First-principles data

Within HSE06+D3, NaAgCl2 (sodium silver chloride) [P4/mmm] is found to have a theoretical VBM–CBM gap of 2.85 eV.

LiAuNb2O6 (lithium gold niobium oxide) [R3] was studied in DFT-HSE06, where its theoretical VBM–CBM gap equals 2.88 eV.

Within DFT-r2SCAN, Ca2PF [R-3m] is found to have a theoretical VBM–CBM gap of 1.69 eV.

Within DFT-HSE06, caesium tin iodide [Pmmm] is found to have a theoretical VBM–CBM gap of 1.74 eV.